Calculated properties

r²SCAN predicts that Ir2 La1 Nb1 Ti1 (I-4m2, No. 119) has an imaginary part of the dielectric constant due to interband transitions at 3 eV of 13 and an imaginary part of the dielectric constant due to interband transitions at 5 eV of 14.
r²SCAN predicts that C1 In2 La4 (I41/amd, No. 141) has an imaginary part of the dielectric constant due to interband transitions at 0.5 eV of 32, an imaginary part of the dielectric constant due to interband transitions at 0.75 eV of 30, an imaginary part of the dielectric constant due to interband transitions at 1 eV of 29, an imaginary part of the dielectric constant due to interband transitions at 1.25 eV of 35, an imaginary part of the dielectric constant due to interband transitions at 1.5 eV of 32 and an imaginary part of the dielectric constant due to interband transitions at 2 eV of 21.
r²SCAN predicts that Nb3MoRu (Cmcm) has an imaginary part of the dielectric constant due to interband transitions at 0.5 eV of 63, an imaginary part of the dielectric constant due to interband transitions at 0.75 eV of 50, an imaginary part of the dielectric constant due to interband transitions at 1 eV of 39, an imaginary part of the dielectric constant due to interband transitions at 1.25 eV of 41, an imaginary part of the dielectric constant due to interband transitions at 1.5 eV of 48 and an imaginary part of the dielectric constant due to interband transitions at 2 eV of 40.
r²SCAN predicts that SrIrGa3 (Cmcm) has an imaginary part of the dielectric constant due to interband transitions at 0.5 eV of 54, an imaginary part of the dielectric constant due to interband transitions at 0.75 eV of 36, an imaginary part of the dielectric constant due to interband transitions at 1 eV of 35, an imaginary part of the dielectric constant due to interband transitions at 1.25 eV of 25, an imaginary part of the dielectric constant due to interband transitions at 1.5 eV of 23 and an imaginary part of the dielectric constant due to interband transitions at 2 eV of 23.
r²SCAN predicts that Ag1 Ga1 La4 (P4/mcc, No. 124) has an imaginary part of the dielectric constant due to interband transitions at 3 eV of 6.8 and an imaginary part of the dielectric constant due to interband transitions at 5 eV of 4.8.
r²SCAN predicts that Sr2RhCu3Ga4 (P-4m2) has an imaginary part of the dielectric constant due to interband transitions at 0.5 eV of 61, an imaginary part of the dielectric constant due to interband transitions at 0.75 eV of 52, an imaginary part of the dielectric constant due to interband transitions at 1 eV of 38, an imaginary part of the dielectric constant due to interband transitions at 1.25 eV of 29, an imaginary part of the dielectric constant due to interband transitions at 1.5 eV of 24 and an imaginary part of the dielectric constant due to interband transitions at 2 eV of 13.
r²SCAN predicts that La1 Mg9 Sr2 (R-3m, No. 166) has an imaginary part of the dielectric constant due to interband transitions at 0.5 eV of 105, an imaginary part of the dielectric constant due to interband transitions at 0.75 eV of 57, an imaginary part of the dielectric constant due to interband transitions at 1 eV of 41, an imaginary part of the dielectric constant due to interband transitions at 1.25 eV of 25, an imaginary part of the dielectric constant due to interband transitions at 1.5 eV of 16 and an imaginary part of the dielectric constant due to interband transitions at 2 eV of 10.
r²SCAN predicts that Ca1 Pd2 Y1 (P4/mmm, No. 123) has an imaginary part of the dielectric constant due to interband transitions at 3 eV of 5.4 and an imaginary part of the dielectric constant due to interband transitions at 5 eV of 7.1.